First-principles data

Within r2SCAN+rVV10 with HSE06 band edges, the Dy(Rb) defect in rhombohedral RbDyS2 in R-3m, rhombohedral (in the growth environment that most promotes this defect) (remark: further charges may be stable) is found to have a formation energy at the VBM for charge state +2 of -3.41 eV and a formation energy at the VBM for charge state +1 of -0.72 eV. Within r2SCAN+rVV10 with HSE06 band edges, the Te(Se) defect in monoclinic ordered AgAlTe0.5Se1.5 in C2, monoclinic (Wyckoff 4c, x = 0.25, y = 0.27, z = 0.71, in the chemical potential limit that most favors the defect) is found to have a formation energy at the VBM for charge state +2 of 0.67 eV, a formation energy at the VBM for charge state +1 of 0.18 eV and a formation energy at the VBM for charge state 0 of 0.01 eV. Within r2SCAN with HSE06 band edges, the F(O) defect in cuspidine-type Pr4Ga2O9 (site 4e, (x, y, z) = (0.42, 0.0, 0.11), μ limit with the lowest defect E_form) (remark: further charges may be stable) is found to have a formation energy at the VBM for charge state +1 of -3.11 eV. Se on Te's site in MgZnTeSe in R3m (in the growth that favours it most) was studied in r2SCAN+rVV10 with HSE06 band edges, where its formation energy at the VBM for charge state 0 equals 0.12 eV.